Calculated properties

SiH(ads) → H(ads) + Si(ads) over Mo(110) at 7.1 nm⁻² SiCl precoverage, cell cross-section 1.12 nm^2 / harmonic transition-state theory on rev-vdW-DF2 (remark: this method missed its lab check on clean surfaces' barriers; the barrier may be far too high, as the top wasn't joined to the reactant; no saddle, as the path falls straight to the products) / log10 of the forward rate constant in s⁻¹ at 200 °C -5.5 / log10 of the forward rate constant in s⁻¹ at 300 °C -2.2 / log10 of the forward rate constant in s⁻¹ at 400 °C 0.1 / log10 of the reverse rate constant in s⁻¹ at 300 °C, per site at unit coverages 3.4